{"compound": "monoclinic K2HSI", "space_group": "P21/m", "method": "DFT-HSE06", "calculated bandgap energy [eV]": 4.61}
{"compound": "Zn2GeSiN4", "space_group": "I-42m", "method": "DFT-r2SCAN", "lattice parameter a [angstrom]": 4.312, "cell parameter along the c axis [angstrom]": 9.240, "volumetric mass density [g/cc]": 5.558, "mean NN distance [angstrom]": 1.840, "shortest center-to-vertex distance in the Si coordination polyhedron [angstrom]": 1.762, "longest Si bond length in the first coordination shell [angstrom]": 1.762}
{"compound": "tetragonal lithium gallium selenide LiGaSe2", "space_group": "P-4m2", "method": "BEEF-vdW", "remark": "doubtful", "hole effective mass (harmonic mean over directions) [m_0]": 0.486}
{"compound": "YSc2AlO6", "space_group": "R3", "method": "WC", "remark": "doubtful: it includes the strain energy of another functional's geometry", "YSc3O6–YAl3O6 mixing energy (R-3 endmembers as reference) [meV atom⁻¹]": 10.33}
{"compound": "tetragonal strontium aluminum telluride SrAl2Te4", "space_group": "I422", "method": "PET-OMAD-S (machine-learned potential)", "volume [Å^3/atom]": 31.9}
{"compound": "monoclinic rubidium silver gold sulfide RbAg2AuS2", "space_group": "C2/m", "method": "DFT-r2SCAN", "remark": "without LO-TO splitting", "ω_max(Γ) [cm⁻¹]": 347}
{"compound": "LuHfZr2N", "space_group": "P4/mmm", "method": "DFT-PBEsol", "electronic DOS in a window of about ±0.2 eV centered on the Fermi energy [states/eV per atom]": 0.908, "Voigt–Reuss–Hill shear modulus [GPa]": 69.29, "VRH-averaged elastic modulus E [GPa]": 176.3, "second-order elastic constant C11 [GPa]": 194.7, "second-order elastic constant C12 [GPa]": 90.01, "second-order elastic constant C13 [GPa]": 93.54}
{"compound": "cubic LaAgGaIn intermetallic", "space_group": "F-43m", "method": "vdW-DF3-opt2", "calculated bandgap energy [eV]": 0.00}
{"compound": "PdNiCuSi", "space_group": "I-4m2", "method": "HSE12", "electronic DOS in a window of about ±0.2 eV centered on the Fermi energy [states/eV per atom]": 0.287, "mean carrier speed at the Fermi energy [10⁵ m/s]": 8.912}
{"compound": "tetragonal W2Ga intermetallic", "space_group": "I4/mcm", "method": "DFT-r2SCAN", "remark": "without LO-TO splitting", "ω_max(Γ) [cm⁻¹]": 339}
{"compound": "trigonal Sn4S5Te3", "space_group": "P3m1", "method": "r2SCAN+D3(BJ)", "volume [Å^3/atom]": 26.3}
{"compound": "K2Au2Se3S", "space_group": "Amm2", "method": "DFT-PBEsol", "calculated bandgap energy [eV]": 0.82}
{"compound": "trigonal AlBNP", "space_group": "P3m1", "system": "ε_[1-100] = -3%, uniaxial", "method": "DFT-PBEsol", "calculated bandgap energy [eV]": 0.74}
{"compound": "NbTi2Ru3", "space_group": "P4/mmm", "method": "DFT-HSE06", "E_f [eV per atom]": -0.80}
{"compound": "trigonal Sn2Ge5Si", "space_group": "P3m1", "method": "r2SCAN-L", "E_f [eV per atom]": 0.07}
{"compound": "monoclinic MgGeAs2O8", "space_group": "C2/m", "method": "DFT-PBEsol", "average electron effective mass [m_0]": 0.37}